{"formula": "galena (PbS)", "sg": "Fm3̄m, No. 225", "case": "point defect Pbᵢ[0], 32-atom cell", "xc": "GGA-PBEsol", "net spin moment of the cell [μB]": 0.022, "largest spin moment on one atom [μB]": 0.002}
{"formula": "AgCu₂PS₄", "sg": "Pmn2₁, No. 31", "case": "point defect Ni_Ag, 1 in 4", "xc": "r²SCAN", "net spin moment of the cell [μB]": 1, "largest spin moment on one atom [μB]": 0.843}
{"formula": "CsLaTe2", "sg": "R-3m", "case": "Bi substituting for Te, 1 in 14", "xc": "LDA", "net spin moment of the cell [μB]": 1, "largest spin moment on one atom [μB]": 0.636}
{"formula": "In₄Al₃P₇", "sg": "R3m, No. 160", "case": "point defect O_P (site 4 of 7), 1 in 21", "xc": "AM05", "remark": "doubtful: the moment doesn't fit the electron count, so bands are partly filled on this k-mesh", "net spin moment of the cell [μB]": 0.756, "largest spin moment on one atom [μB]": 0.047}
{"formula": "Mn₂Fe₃Ga₃", "sg": "Pmmm, No. 47", "case": "point defect Cᵢ[0], 32-atom cell", "xc": "r²SCAN", "remark": "doubtful", "net spin moment of the cell [μB]": 53.23}
{"formula": "SnSe", "case": "point defect Sb_Sn in a sheet, 1 in 18", "xc": "N12-SX", "remark": "doubtful", "net spin moment of the cell [μB]": 1, "largest spin moment on one atom [μB]": 0.240}
{"formula": "tetragonal CsAgCl₂", "case": "point defect Cuᵢ[0], 32-atom cell", "xc": "r²SCAN", "remark": "doubtful", "net spin moment of the cell [μB]": 0.498, "largest spin moment on one atom [μB]": 0.028}
{"formula": "AgAlS₂", "sg": "P3m1, No. 156", "case": "point defect Co_Ag, 11.1% Co", "xc": "r²SCAN", "net spin moment of the cell [μB]": 2, "largest spin moment on one atom [μB]": 1.844}